First-principles data

Mg₂SrSb₂ (space group No. 164) by PBEsol+D3(BJ) => m_h* (harmonic average over directions) 0.220 m₀
HfZn₄SiO₈ (space group No. 82) by DFT-PBEsol => V/N 12 Å³ per atom
GaCrS₂Cl₂, 2D form, using the CrGaS₂Br₂ cell parameters by DFT-HSE06 (remark: doubtful) => CBM depth below vacuum 5.4 eV
Al₂MnB₆ (space group No. 166) by MACE-MPA-0 (machine-learned potential) => Hill shear modulus 92.67 GPa, E_VRH 247.3 GPa, elastic stiffness c11 471.6 GPa, elastic stiffness c12 208.7 GPa, elastic stiffness c13 141.2 GPa, elastic stiffness c33 356.0 GPa
NiAs-type titanium arsenide, ε_biax = +1.6% in the (0001) plane by MS2 => mean density of states in a window of roughly ±0.2 eV centred on E_F 0.739 states/eV per atom, mean magnitude of the group velocity on the Fermi surface 3.161 10⁵ m/s, ΔE vs. the undeformed cell 4.009 meV per atom, ⟨σ_∥⟩ (tension positive) 2.270 GPa
SnZrS₄, 2D form, in-plane ε_xx = ε_yy = -0.5% by HSE06@PBE => computed bandgap 1.1 eV
Ti2Mo2VN5 (space group I4mm) by DFT-PBEsol => ΔE_f -1.1 eV/atom
Sc2GaAl3N6 (space group Cm), -1% uniaxial strain along [001] by DFT (LDA) => m_e* 0.30 m₀
MnFeCr4S8 (space group F-43m), -3% uniaxial strain along [110], other dimensions held by SevenNet-0 (machine-learned potential) (remark: not the ground state) => ΔE vs. the undeformed cell 3.851 meV per atom, uniaxial stress (tension positive) -2.261 GPa
TiHfGeSi₃ (space group No. 5), ε_biax = -1.6% in the (010) plane by DFT-PBE => lattice constant a 4.917 angstrom, b-axis lattice constant 8.606 angstrom, c 4.978 angstrom, mass density 6.937 g/cc, average nearest-neighbor distance 2.578 angstrom, minimum distance from Ge to its nearest neighbors 2.571 angstrom
kalsilite (KAlSiO4) (space group P63) by DFT-r2SCAN => ΔE_f -3.1 eV/atom [experiment: formation enthalpy = -2114.5 kJ/mol (kalsilite, 298 K)]
Ge4Se3Te (space group Pm) by rev-vdW-DF2 => lattice constant a 4.454 angstrom, b-axis lattice constant 3.971 angstrom, c 11.18 angstrom, mass density 5.504 g/cc, average nearest-neighbor distance 2.606 angstrom, conventional-cell β 90.30 °